Calculated properties

At the DD-RSH-CAM level, Cr on the Si site in alpha-silicon nitride (on the 6c site with 4 N neighbours at a mean 1.74 Å) shows a nearest-neighbour distance dNN of Cr (neighbour: N), charge -2 of 1.98 angstrom, a Cr off-site displacement, q = -2 of 0.10 angstrom, a nearest-neighbour distance dNN of Cr (neighbour: N), charge -4 of 2.05 angstrom and a Cr off-site displacement, q = -4 of 0.48 angstrom.
At the r2SCAN level, Cr on the Al site in aluminum nitride (AlN) shows a nearest-neighbour distance dNN of Cr (neighbour: N), charge -2 of 2.10 angstrom and a Cr off-site displacement, q = -2 of 0.12 angstrom.